Calculated properties

the gas-phase dissociative ionization e⁻ + SnCl2(OEt) → SnCl(OEt)⁺ + Cl + 2 e⁻ | B2GP-PLYP-D3(BJ)//ωB97X-D3(BJ) (remark: not checked against measurements) | minimum energy thermochemically required for the reaction at 0 K: 11.00 eV
the gas-phase dissociative electron attachment e⁻ + GeH2(OH2) → GeH(OH2)⁻ (as loosely held pieces) + H | r²SCAN-D4//ωB97X-D3(BJ) (remark: not checked against measurements) | minimum energy thermochemically required for the reaction at 0 K: 1.68 eV
gas-phase dissociative electron attachment e⁻ + GaMe2Cl → GaMeCl + CH3⁻ | ωB97M-V//ωB97X-D3(BJ) (remark: not checked against measurements) | minimum energy thermochemically required for the reaction at 0 K: 3.15 eV
the gas-phase ion-pair formation e⁻ + ZnEtF → ZnEt⁺ + F⁻ + e⁻ | ωB97M-V//ωB97X-D3(BJ) (remark: not checked against measurements) | minimum energy thermochemically required for the reaction at 0 K: 9.12 eV
gas-phase dissociative electron attachment e⁻ + AlMe2I → AlMe2 + I⁻ | ωB97M-V//ωB97X-D3(BJ) (remark: not checked against measurements) | minimum energy thermochemically required for the reaction at 0 K: 0.85 eV
gas-phase dipolar dissociation e⁻ + RuBr2(CO)3 → RuBr2(CO)2⁻ + CO⁺ + e⁻ | B2GP-PLYP-D3(BJ)//ωB97X-D3(BJ) (remark: not checked against measurements) | minimum energy thermochemically required for the reaction at 0 K: 12.19 eV
gas-phase dissociative electron attachment e⁻ + InMe2Ph → InMe2⁻ + Ph | ωB97M-V//ωB97X-D3(BJ) (remark: not checked against measurements) | minimum energy thermochemically required for the reaction at 0 K: 1.99 eV
the gas-phase dissociative ionization e⁻ + SiH2F(NsBu2) → SiH2(NsBu2)⁺ + F + 2 e⁻ | B2GP-PLYP-D3(BJ)//ωB97X-D3(BJ) (remark: not checked against measurements) | minimum energy thermochemically required for the reaction at 0 K: 12.48 eV
gas-phase dissociative ionization e⁻ + PHMe2 → PHMe⁺ + CH3 + 2 e⁻ | r²SCAN-D4//ωB97X-D3(BJ) (remark: not checked against measurements) | minimum energy thermochemically required for the reaction at 0 K: 11.68 eV
gas-phase dipolar dissociation e⁻ + AuCl(C2H4) → AuCl⁻ + C2H4⁺ + e⁻ | r²SCAN-D4//ωB97X-D3(BJ) (remark: not checked against measurements) | minimum energy thermochemically required for the reaction at 0 K: 10.24 eV
the gas-phase dissociative electron attachment e⁻ + AlMe2(NHtBu) → AlMe2 + NHtBu⁻ | B2GP-PLYP-D3(BJ)//ωB97X-D3(BJ) (remark: not checked against measurements) | minimum energy thermochemically required for the reaction at 0 K: 3.65 eV
CF3CFCl⁻ formation by electron attachment to gas-phase C2F5Cl with loss of a neutral fluorine atom, parent molecule: chloropentafluoroethane | B2GP-PLYP-D3(BJ)//ωB97X-D3(BJ) (remark: not checked against measurements) | minimum energy thermochemically required for the reaction at 0 K: 2.86 eV
Si(NH3) + F⁺ + 2e⁻ channel in the electron ionization of gas-phase SiF(NH3) | PBE0-D3(BJ)//ωB97X-D3(BJ) (remark: not checked against measurements) | minimum energy thermochemically required for the reaction at 0 K: 23.17 eV
reaction MoH2Cl2(g) + e⁻ → MoHCl2⁺(g) + H(g) + 2e⁻ | B2GP-PLYP-D3(BJ)//ωB97X-D3(BJ) (remark: not checked against measurements) | minimum energy thermochemically required for the reaction at 0 K: 11.13 eV
gas-phase dissociative ionization e⁻ + ZrCl2(NMe2) → ZrCl(NMe2)⁺ + Cl + 2 e⁻ | ωB97M-V//ωB97X-D3(BJ) (remark: not checked against measurements) | minimum energy thermochemically required for the reaction at 0 K: 11.62 eV
gas-phase ion-pair formation e⁻ + Ti(NMe2)2(OH) → Ti(NMe2)2⁺ + OH⁻ + e⁻ | ωB97M-V//ωB97X-D3(BJ) (remark: not checked against measurements) | minimum energy thermochemically required for the reaction at 0 K: 9.28 eV
dissociative electron attachment to gas-phase CH2FCHF2 giving CHF2CH2⁻ (a weakly bound complex of fragments) + F, parent molecule: 1,1,2-trifluoroethane | CCSD(T)//ωB97X-D3(BJ) (remark: not checked against measurements) | minimum energy thermochemically required for the reaction at 0 K: 2.79 eV
gas-phase dissociative ionization e⁻ + AsMe2(iPr) → AsMe(iPr) + CH3⁺ + 2 e⁻ | PBE0-D3(BJ)//ωB97X-D3(BJ) (remark: not checked against measurements) | minimum energy thermochemically required for the reaction at 0 K: 12.71 eV
gas-phase ion-pair formation e⁻ + MoCpMe(CO) → MoCp(CO)⁺ + CH3⁻ + e⁻ | PBE0-D3(BJ)//ωB97X-D3(BJ) (remark: not checked against measurements; a ground state's spin is unsure) | minimum energy thermochemically required for the reaction at 0 K: 8.87 eV
CF2CI + F⁺ + 2e⁻ channel in the electron ionization of gas-phase C2F3I, parent molecule: trifluoroiodoethylene | CCSD(T)//ωB97X-D3(BJ) | minimum energy thermochemically required for the reaction at 0 K: 22.18 eV
SiH2⁺ + NH2 + 2e⁻ channel in electron ionization of gas-phase SiH2(NH2) | CCSD(T)//ωB97X-D3(BJ) (remark: not checked against measurements) | minimum energy thermochemically required for the reaction at 0 K: 12.51 eV
gas-phase dissociative electron attachment e⁻ + GeH3(OSiMe3) → GeH2(OSiMe3) + H⁻ | B2GP-PLYP-D3(BJ)//ωB97X-D3(BJ) (remark: not checked against measurements) | minimum energy thermochemically required for the reaction at 0 K: 2.95 eV
gas-phase dissociative ionization e⁻ + TeH(OMe) → Te(OMe) + H⁺ + 2 e⁻ | r²SCAN-D4//ωB97X-D3(BJ) (remark: not checked against measurements) | minimum energy thermochemically required for the reaction at 0 K: 16.15 eV
CHF2⁻ formation by electron attachment to gas-phase CHF2I with loss of a neutral iodine atom | r²SCAN-D4//ωB97X-D3(BJ) (remark: not checked against measurements) | minimum energy thermochemically required for the reaction at 0 K: 1.68 eV
fragmentation of gaseous Te(NH2) into Te⁻ and NH2 upon electron attachment | CCSD(T)//ωB97X-D3(BJ) (remark: not checked against measurements) | minimum energy thermochemically required for the reaction at 0 K: 0.30 eV
the gas-phase dissociative ionization e⁻ + GeH2(SiH3) → GeH2⁺ (as loosely held pieces) + SiH3 + 2 e⁻ | B2GP-PLYP-D3(BJ)//ωB97X-D3(BJ) (remark: not checked against measurements) | minimum energy thermochemically required for the reaction at 0 K: 10.86 eV
the gas-phase dissociative ionization e⁻ + Ga(OAc) → Ga⁺ + OAc + 2 e⁻ | ωB97M-V//ωB97X-D3(BJ) (remark: not checked against measurements) | minimum energy thermochemically required for the reaction at 0 K: 10.67 eV
gas-phase dissociative ionization e⁻ + GeMe3(Me-amd) → GeMe3⁺ + Me-amd + 2 e⁻, Me-amd: N,N'-dimethylacetamidinato | ωB97M-V//ωB97X-D3(BJ) (remark: not checked against measurements) | minimum energy thermochemically required for the reaction at 0 K: 9.63 eV
TiCl3(NH3)⁻ formation by electron attachment to gas-phase TiCl4(NH3) with loss of a neutral chlorine atom | PBE0-D3(BJ)//ωB97X-D3(BJ) (remark: not checked against measurements) | minimum energy thermochemically required for the reaction at 0 K: 1.82 eV
electron-induced dipolar dissociation of gaseous TiClBr into Cl⁻ and TiBr⁺ | PBE0-D3(BJ)//ωB97X-D3(BJ) (remark: not checked against measurements) | minimum energy thermochemically required for the reaction at 0 K: 8.44 eV
reaction GeCl2(OH2)(g) + e⁻ → GeCl(OH2)⁺(g) + Cl(g) + 2e⁻ | PBE0-D3(BJ)//ωB97X-D3(BJ) (remark: not checked against measurements) | minimum energy thermochemically required for the reaction at 0 K: 10.63 eV
reaction CFClBrI(g) + e⁻ → CClBrI⁺(g) + F(g) + 2e⁻ | r²SCAN-D4//ωB97X-D3(BJ) | minimum energy thermochemically required for the reaction at 0 K: 11.99 eV